DFT results

At the PBEsol level, BaPdInSi2 (space group I4mm, tetragonal) shows an in-plane ρλ product of 21.07 10⁻¹⁶ Ω m², a ρ × λ parallel to the c axis of 19.04 10⁻¹⁶ Ω m², a Voigt-Reuss-Hill Poisson ratio ν_VRH of 0.296, a longitudinal sound velocity v_l (polycrystalline) of 4.450 km s⁻¹, a polycrystalline transverse sound velocity of 2.395 km s⁻¹ and a Debye temperature from elastic constants of 285.1 K. According to PBEsol, ilmenite-type ZnSnO3 (space group R-3) (remark: without LO-TO splitting) has an ω_max(Γ) of 607 cm^-1.